Compound & Space group & Case & Functional & Remark & Result & lab value \\
\hline
Pd₃Ni₅Ge₂Si₂ & #156 & - & PET-OMat-S (machine-learned potential) & - & arithmetic mean of the Voigt and Reuss shear moduli 34.23 GPa; VRH Young's modulus 94.28 GPa; elastic constant C11 246.6 GPa; elastic constant C12 179.4 GPa; elastic constant C13 115.2 GPa; elastic constant C33 100.9 GPa & - \\
BaSrCr₂O₆ & #225 & - & PET-OMat-S (machine-learned potential) & not the ground state & arithmetic mean of the Voigt and Reuss shear moduli 64.50 GPa; VRH Young's modulus 168.9 GPa; elastic constant C11 183.9 GPa; elastic constant C12 129.4 GPa; elastic constant C44 113.4 GPa; isotropic Poisson ratio (VRH) 0.309 & - \\
ordered Ga₀.₈In₀.₂N & #166 & - & PBEsol & - & arithmetic mean of the Voigt and Reuss shear moduli 133.8 GPa; VRH Young's modulus 333.2 GPa; elastic constant C11 422.5 GPa; elastic constant C12 134.9 GPa; elastic constant C13 92.11 GPa & - \\
Y2InN3 & Immm & - & PET-OMAD-S (machine-learned potential) & - & arithmetic mean of the Voigt and Reuss shear moduli 92.32 GPa; VRH Young's modulus 232.6 GPa; isotropic Poisson ratio (VRH) 0.260; longitudinal sound velocity v_l (polycrystalline) 6.499 km s⁻¹; v_t (polycrystal) 3.702 km s⁻¹; θ_D from elastic constants 511.4 K & - \\
Fe₆PtNi₅ & #123 & - & EAM (force field) & - & arithmetic mean of the Voigt and Reuss shear moduli 45.12 GPa; VRH Young's modulus 122.3 GPa; elastic constant C11 243.8 GPa; elastic constant C12 63.01 GPa; elastic constant C13 135.1 GPa; elastic constant C33 140.1 GPa & - \\
Ta₂MoO₈ & #65 & - & PET-OMAD-S (machine-learned potential) & - & arithmetic mean of the Voigt and Reuss shear moduli 73.07 GPa; VRH Young's modulus 197.4 GPa & - \\
hexagonal gallium monotelluride & - & - & PBE+D3(BJ) & - & arithmetic mean of the Voigt and Reuss shear moduli 17.14 GPa; VRH Young's modulus 42.32 GPa; elastic constant C11 72.51 GPa; elastic constant C12 19.28 GPa; elastic constant C13 9.64 GPa; elastic constant C33 34.95 GPa & - \\
Y2PbSnO6 & R-3 & - & MACE-MPA-0 (machine-learned potential) & - & arithmetic mean of the Voigt and Reuss shear moduli 44.41 GPa; VRH Young's modulus 116.8 GPa; elastic constant C11 199.2 GPa; elastic constant C12 106.3 GPa; elastic constant C13 51.94 GPa; elastic constant C33 154.3 GPa & - \\
anti-Ruddlesden–Popper Ca₄As₂O & - & - & PET-OMAD-S (machine-learned potential) & - & arithmetic mean of the Voigt and Reuss shear moduli 42.78 GPa; VRH Young's modulus 103.3 GPa; elastic constant C11 127.7 GPa; elastic constant C12 25.64 GPa; elastic constant C13 28.39 GPa; elastic constant C33 111.0 GPa & - \\
AlB2-type vanadium diboride & - & - & PET-MAD-S 1.6 (machine-learned potential) & - & arithmetic mean of the Voigt and Reuss shear moduli 239.6 GPa; VRH Young's modulus 540.5 GPa; elastic constant C11 622.0 GPa; elastic constant C12 106.0 GPa; elastic constant C13 55.69 GPa; elastic constant C33 517.4 GPa & Young's modulus 510 GPa \\
Zn₃HgSTe₃ & #156 & - & PET-OMat-S (machine-learned potential) & - & arithmetic mean of the Voigt and Reuss shear moduli 17.41 GPa; VRH Young's modulus 45.95 GPa; elastic constant C11 61.85 GPa; elastic constant C12 31.83 GPa; elastic constant C13 27.87 GPa; elastic constant C33 85.57 GPa & - \\
Pt₃Cu₃SnSb & #25 & - & SevenNet-l3i5 (machine-learned potential) & - & arithmetic mean of the Voigt and Reuss shear moduli 13.94 GPa; VRH Young's modulus 40.38 GPa & - \\
In₃GaN₂As₂ & #160 & - & SevenNet-l3i5 (machine-learned potential) & - & arithmetic mean of the Voigt and Reuss shear moduli 21.23 GPa; VRH Young's modulus 58.13 GPa; elastic constant C11 99.44 GPa; elastic constant C12 60.16 GPa; elastic constant C13 52.37 GPa; elastic constant C33 142.5 GPa & - \\
Cr₄TiCN₄ & #156 & - & SevenNet-l3i5 (machine-learned potential) & - & arithmetic mean of the Voigt and Reuss shear moduli 144.0 GPa; VRH Young's modulus 378.6 GPa; elastic constant C11 524.0 GPa; elastic constant C12 265.8 GPa; elastic constant C13 173.5 GPa; elastic constant C33 811.4 GPa & - \\
NiCu₂Ru & #123 & - & PET-OMat-S (machine-learned potential) & - & arithmetic mean of the Voigt and Reuss shear moduli 52.70 GPa; VRH Young's modulus 142.9 GPa; elastic constant C11 205.7 GPa; elastic constant C12 160.3 GPa; elastic constant C13 146.9 GPa; elastic constant C33 181.1 GPa & - \\
TaMn₆Al₃As₃ & #187 & - & PET-OMat-S (machine-learned potential) & - & arithmetic mean of the Voigt and Reuss shear moduli 92.45 GPa; VRH Young's modulus 223.2 GPa; elastic constant C11 284.2 GPa; elastic constant C12 94.99 GPa; elastic constant C13 36.14 GPa; elastic constant C33 252.7 GPa & - \\
Pb₄SeSTe₂ & #10 & - & PBE & - & arithmetic mean of the Voigt and Reuss shear moduli 26.94 GPa; VRH Young's modulus 67.22 GPa; isotropic Poisson ratio (VRH) 0.247; longitudinal sound velocity v_l (polycrystalline) 3.227 km s⁻¹; v_t (polycrystal) 1.869 km s⁻¹ & - \\
tungstenite (tungsten(IV) sulfide) & #194 & - & GFN1-xTB (tight binding) & doubtful: it relaxed to a cell whose proportions differ from the given one's by over 8% & arithmetic mean of the Voigt and Reuss shear moduli 36.81 GPa; VRH Young's modulus 92.52 GPa; elastic constant C11 204.9 GPa; elastic constant C12 40.07 GPa; elastic constant C13 15.30 GPa & WS2 (P63/mmc): Young's modulus 302.4 GPa (monolayer) \\
CoAgCu & P3m1 & - & MACE-MPA-0 (machine-learned potential) & not the ground state & arithmetic mean of the Voigt and Reuss shear moduli 43.46 GPa; VRH Young's modulus 116.6 GPa; elastic constant C11 217.9 GPa; elastic constant C12 113.3 GPa; elastic constant C13 63.16 GPa; elastic constant C33 197.9 GPa & - \\
zinc-blende Si₀.₅Ge₀.₅ & - & - & GFN1-xTB (tight binding) & - & arithmetic mean of the Voigt and Reuss shear moduli 39.32 GPa; VRH Young's modulus 100.7 GPa; energy relative to the Pmc21 phase 15.67 meV atom⁻¹ & - \\
Sn2GeSiO8 & C2/m & - & PET-MAD-S 1.6 (machine-learned potential) & - & arithmetic mean of the Voigt and Reuss shear moduli 126.4 GPa; VRH Young's modulus 321.9 GPa; isotropic Poisson ratio (VRH) 0.273; longitudinal sound velocity v_l (polycrystalline) 8.030 km s⁻¹; v_t (polycrystal) 4.487 km s⁻¹; θ_D from elastic constants 684.1 K & - \\
SnGeSi₂O₈ & #65 & - & MACE-MPA-0 (machine-learned potential) & - & arithmetic mean of the Voigt and Reuss shear moduli 142.4 GPa; VRH Young's modulus 354.5 GPa; isotropic Poisson ratio (VRH) 0.245; longitudinal sound velocity v_l (polycrystalline) 8.794 km s⁻¹; v_t (polycrystal) 5.113 km s⁻¹; θ_D from elastic constants 796.3 K & - \\
Sr₂TiMnO₆ & #123 & - & PET-OMat-S (machine-learned potential) & not the ground state & arithmetic mean of the Voigt and Reuss shear moduli 102.4 GPa; VRH Young's modulus 249.0 GPa; elastic constant C11 268.9 GPa; elastic constant C12 79.20 GPa; elastic constant C13 80.85 GPa; elastic constant C33 298.4 GPa & - \\
Al₃PAs₂ & #156 & same cell size and shape as Ga₃PAs₂ & PBE & - & arithmetic mean of the Voigt and Reuss shear moduli 42.06 GPa; VRH Young's modulus 105.2 GPa; elastic constant C11 134.2 GPa; elastic constant C12 42.77 GPa; elastic constant C13 34.45 GPa & - \\
ScBi₂SbSe₆ & #160 & - & PET-OMAD-S+D3(BJ) (machine-learned potential) & - & arithmetic mean of the Voigt and Reuss shear moduli 24.09 GPa; VRH Young's modulus 61.51 GPa; elastic constant C11 80.28 GPa; elastic constant C12 26.97 GPa; elastic constant C13 32.51 GPa; elastic constant C33 69.26 GPa & - \\
SrGaGeH & #156 & - & r2SCAN & - & arithmetic mean of the Voigt and Reuss shear moduli 43.11 GPa; VRH Young's modulus 101.9 GPa; elastic constant C11 143.2 GPa; elastic constant C12 33.48 GPa; elastic constant C13 21.49 GPa & - \\
InAl3Sb2As2 & C2 & - & PET-OMAD-S+D3(BJ) (machine-learned potential) & - & arithmetic mean of the Voigt and Reuss shear moduli 28.77 GPa; VRH Young's modulus 74.33 GPa; isotropic Poisson ratio (VRH) 0.292; estimated Vickers hardness (empirical correlation) 4.345 GPa; longitudinal sound velocity v_l (polycrystalline) 4.577 km s⁻¹; v_t (polycrystal) 2.482 km s⁻¹ & - \\
CoAgTe₄ & #14 & - & PET-OMat-S (machine-learned potential) & - & arithmetic mean of the Voigt and Reuss shear moduli 23.74 GPa; VRH Young's modulus 62.86 GPa; isotropic Poisson ratio (VRH) 0.324; longitudinal sound velocity v_l (polycrystalline) 3.467 km s⁻¹; v_t (polycrystal) 1.769 km s⁻¹; θ_D from elastic constants 202.6 K & - \\
ZnO & F-43m & - & PBEsol & - & arithmetic mean of the Voigt and Reuss shear moduli 39.54 GPa; VRH Young's modulus 108.8 GPa; elastic constant C11 170.9 GPa; elastic constant C12 132.5 GPa; elastic constant C44 63.81 GPa & ZnO (P63mc): shear modulus 44.2 GPa, Young's modulus 123.6 GPa (single crystal, 298 K) \\
Mg₂HgSeTe₂ & #119 & - & MACE-MPA-0 (machine-learned potential) & - & arithmetic mean of the Voigt and Reuss shear moduli 14.31 GPa; VRH Young's modulus 37.96 GPa; elastic constant C11 60.16 GPa; elastic constant C12 19.19 GPa; elastic constant C13 30.13 GPa; elastic constant C33 48.29 GPa & - \\
Na3AsSe4 & I-43m & on the lattice of Na3PSe4 & PET-OMAD-S (machine-learned potential) & - & arithmetic mean of the Voigt and Reuss shear moduli 9.42 GPa; VRH Young's modulus 25.12 GPa; elastic constant C11 46.28 GPa; elastic constant C12 14.33 GPa; elastic constant C44 6.52 GPa; isotropic Poisson ratio (VRH) 0.332 & - \\
GeSiS₂Se₂ & #1 & ordered, space group P1, 58% unlike pairs & PET-OMAD-S (machine-learned potential) & - & arithmetic mean of the Voigt and Reuss shear moduli 14.50 GPa; VRH Young's modulus 35.56 GPa; highest zone-center phonon frequency of the computed cell 522.6 1/cm; relative energy taking the C2 atomic ordering with 67% unlike-species pairs as zero 0.294 meV atom⁻¹; isotropic Poisson ratio (VRH) 0.226; longitudinal sound velocity v_l (polycrystalline) 3.345 km s⁻¹ & - \\